First-principles data

CdGeN2 [I-42d] by DFT (r2SCAN) -> calculated band gap Eg 1.2 eV